DFT results

Q: What does AM05 give for ordered In₀.₂Al₀.₈P₀.₈As₀.₂ [No. 160] (on the lattice of GaAl4P4As)?
A: The calculated minimum direct energy gap is 2.147 eV.

Task: estimate the evGW0@r2SCAN result for Sr2PbH8 [C2/m] (on the lattice of Sr2SnH8).
Answer: calculated minimum direct energy gap 3.362 eV

Task: estimate the B3PW91 result for C₁₄Cl₈S₂ [No. 14] (remark: doubtful: differences from other cells or methods may come from unequal k-meshes, smearings or other settings).
Answer: calculated minimum direct energy gap 3.415 eV

Q: What does r2SCAN give for AgBi₂CuO₄ [No. 187]?
A: The calculated minimum direct energy gap is 1.576 eV.

Task: estimate the HSE06 result for Sr2Bi2O2Se3 [C2/m] (+3% biaxial strain in the (001) plane).
Answer: calculated minimum direct energy gap 1.723 eV, energy relative to the unstrained structure 11.41 meV atom⁻¹ and mean in-plane stress σ_∥ (positive = tensile) 2.223 GPa

Task: estimate the r2SCANh result for Cd2Sn3ZnO6 [P4mm].
Answer: calculated minimum direct energy gap 1.694 eV

Q: What does HSE06 give for Ag₂RbSe₂Tl [No. 164]?
A: The calculated minimum direct energy gap is 0.925 eV and the harmonic mean of the directional hole effective masses is 0.573 m_e.

Q: What does GLLB-SC give for B₂NP [No. 122]?
A: The calculated minimum direct energy gap is 3.594 eV.

Q: What does LAK give for LuBiC3N6 [R3] (+2% biaxial strain in the (0001) plane)?
A: The calculated minimum direct energy gap is 3.460 eV.

Task: estimate the B3LYP result for AgBr₃ [No. 166].
Answer: calculated minimum direct energy gap 1.541 eV

Q: What does r2SCAN give for In₂O [No. 227]?
A: The calculated minimum direct energy gap is 0.572 eV.

Q: What does HSE06+D3 give for C₂F₆Se [No. 11] (at 1.5 GPa)?
A: The calculated minimum direct energy gap is 4.396 eV.

Task: estimate the DD-PBE0 result for CsS₂Sc [No. 194].
Answer: calculated minimum direct energy gap 3.840 eV

Q: What does HSE06 give for Ag₃PSe₄ [No. 31] (+1.6% biaxial strain in the (100) plane) (remark: doubtful: this method may have relaxed the cell to another structure than the given one)?
A: The calculated minimum direct energy gap is 1.262 eV, the energy relative to the unstrained structure is 2.614 meV atom⁻¹ and the mean in-plane stress σ_∥ (positive = tensile) is 1.060 GPa.

Task: estimate the RS-DDH result for C₂H₆Br₅SeTa [No. 36] (at 1 GPa).
Answer: calculated minimum direct energy gap 3.556 eV

Q: What does SCAN0 give for ordered Ga₀.₁₂₅Al₀.₈₇₅P₀.₂₅As₀.₇₅ [No. 6]?
A: The calculated minimum direct energy gap is 2.979 eV.

Task: estimate the HSE06 result for ordered Zn₀.₅Cd₀.₅CsF₃ [No. 123] (at 3 GPa).
Answer: calculated minimum direct energy gap 6.703 eV

Q: What does GW (G₀W₀@r2SCAN) give for an ultrathin sheet of FIPb?
A: The calculated minimum direct energy gap is 4.505 eV.

Q: What does evGW@r2SCAN give for CCl₃F₃Ge [No. 12]?
A: The calculated minimum direct energy gap is 9.684 eV.

Task: estimate the HSE12 result for CaInNO [No. 29].
Answer: calculated minimum direct energy gap 2.374 eV

Q: What does SCAN give for Na₂Te₅ [No. 12] (remark: doubtful: the gap is so narrow that the bands may be crossed or inverted)?
A: The calculated minimum direct energy gap is 0.260 eV.

Q: What does GLLB-SC give for AgF₆KPt [No. 149] (-1% biaxial strain in the (0001) plane)?
A: The calculated minimum direct energy gap is 4.069 eV.

Q: What does GW (G₀W₀@PBEsol) give for RuO4 [C2/c] (+1% biaxial strain in the (001) plane)?
A: The calculated minimum direct energy gap is 4.889 eV.

Q: What does r2SCANh give for ordered Mg₀.₅Hg₀.₂₅Zn₀.₂₅Se [No. 160]?
A: The calculated minimum direct energy gap is 1.598 eV.

Q: What does PBE0 give for C₈H₈N₁₈O₈ [No. 2] (-1% biaxial strain in the (001) plane)?
A: The calculated minimum direct energy gap is 3.730 eV.

Task: estimate the HSE06 result for NaO₁₂Pb₄Ta₃ [No. 229] (on the lattice of NaBa4Ta3O12).
Answer: calculated minimum direct energy gap 3.406 eV and harmonic mean of the directional hole effective masses 0.537 m_e

Q: What does evGW0@r2SCAN give for sphalerite-type CdSe (+2.4% biaxial strain in the (110) plane)?
A: The calculated minimum direct energy gap is 1.421 eV.
Measurements on unstrained CdSe (sphalerite, F-43m) find a band gap of 1.7 eV (300 K, direct).

Q: What does SCAN give for AgCl₆FrKSc [No. 216]?
A: The calculated minimum direct energy gap is 3.623 eV.

Task: estimate the TASK result for InSe [No. 12] (-1.5% biaxial strain in the (100) plane) (remark: doubtful: the k-points may have missed a band edge, or a crossing of bands).
Answer: calculated minimum direct energy gap 2.338 eV
As measured, unstrained InSe (rhombohedral, R3m) has a smallest direct gap of 1.35 eV.

Q: What does MS0 give for ordered Li₄Sn₀.₅Si₀.₅O₄ [No. 38]?
A: The calculated minimum direct energy gap is 3.990 eV.

Q: What does HSEsol give for BS [No. 42] (on the lattice of BSe)?
A: The calculated minimum direct energy gap is 3.607 eV and the median optical excitation energy is 7.686 eV.

Task: estimate the PBE0 result for Cu₂MgSiTe₄ [No. 121].
Answer: calculated minimum direct energy gap 2.273 eV